gas-phase reaction SiH2(PH3) → SiH2 + PH3
functional: PBE0-D3(BJ)
reactant Si-P distance to the leaving group: 2.290 Å
sum of Wiberg-Mayer bond orders to the leaving ligand: 0.89
relaxed force constant of the bond that breaks: 126 N/m
Q$_{Bader}$(L), L = leaving ligand, reactant geometry: -0.03 e
electronic dissociation energy to frozen fragments: 141 kJ/mol

gas-phase reaction SiCl2(PMe3) → SiCl2 + PMe3
functional: PBE0-D3(BJ)
reactant Si-P distance to the leaving group: 2.363 Å
sum of Wiberg-Mayer bond orders to the leaving ligand: 0.77
relaxed force constant of the bond that breaks: 106 N/m
Q$_{Bader}$(L), L = leaving ligand, reactant geometry: 0.14 e
electronic dissociation energy to frozen fragments: 161 kJ/mol